Computed values

Task: estimate the r2SCAN result for Sr₂IrB₁₀ [No. 55].
Answer: N(E_F) with SOC 0.18 per eV per atom

Q: What does r2SCAN give for BaLaAu₂Sn₂ [No. 164]?
A: The N(E_F) with SOC is 0.42 per eV per atom.

Q: What does r2SCAN+rVV10 give for Ac₄BiTe₃ [No. 139]?
A: The N(E_F) with SOC is 0.51 per eV per atom.

Q: What does r2SCAN give for NpMnCoP2 [I-4m2]?
A: The N(E_F) with SOC is 0.52 per eV per atom.